[r2SCAN+U] PuMnRbCl6 in #163: electric field gradient V_zz at Rb = -1.56 ×10²¹ V/m², EFG asymmetry (Rb) = 0.14, magnitude of C_Q(Rb) = 5.05 MHz, max. NQR freq. (Rb) = 2.53 MHz, electric field gradient V_zz at Mn = -0.23 ×10²¹ V/m², EFG asymmetry (Mn) = 0.76
[r2SCAN] SrSiO3 in #221: electric field gradient V_zz at Sr = 0.00 ×10²¹ V/m², electric field gradient V_zz at Si = 0.00 ×10²¹ V/m², electric field gradient V_zz at O = 11.8 ×10²¹ V/m², EFG asymmetry (O) = 0.00, magnitude of C_Q(O) = 7.31 MHz, max. NQR freq. (O) = 2.19 MHz
[r2SCAN] Ga2Ti8C3N3 in #164: electric field gradient V_zz at Ga = -14.9 ×10²¹ V/m², EFG asymmetry (Ga) = 0.00, magnitude of C_Q(Ga) = 61.6 MHz, max. NQR freq. (Ga) = 30.8 MHz
[r2SCAN+rVV10] Ca3Au2Bi2 in Cmmm: electric field gradient V_zz at Bi = -53.3 ×10²¹ V/m², EFG asymmetry (Bi) = 0.70, magnitude of C_Q(Bi) = 544 MHz, max. NQR freq. (Bi) = 87.0 MHz
[r2SCAN] RhNi3V in #8: electric field gradient V_zz at V = -0.70 ×10²¹ V/m², EFG asymmetry (V) = 0.60, magnitude of C_Q(V) = 0.883 MHz, max. NQR freq. (V) = 0.182 MHz, electric field gradient V_zz at Rh = -4.70 ×10²¹ V/m², EFG asymmetry (Rh) = 0.28
[r2SCAN+rVV10] ScTb2Na3Te6 in #12: electric field gradient V_zz at Sc = -0.46 ×10²¹ V/m², EFG asymmetry (Sc) = 0.19, magnitude of C_Q(Sc) = 2.46 MHz, max. NQR freq. (Sc) = 0.524 MHz
[r2SCAN] Y3PS6 in Cmc21: electric field gradient V_zz at P = -9.29 ×10²¹ V/m², EFG asymmetry (P) = 0.16
[r2SCAN] BaSr10Ca2 in Fmmm: electric field gradient V_zz at Ba = -0.68 ×10²¹ V/m², EFG asymmetry (Ba) = 0.15, magnitude of C_Q(Ba) = 3.90 MHz, max. NQR freq. (Ba) = 1.96 MHz, electric field gradient V_zz at Ca = -1.27 ×10²¹ V/m², EFG asymmetry (Ca) = 0.09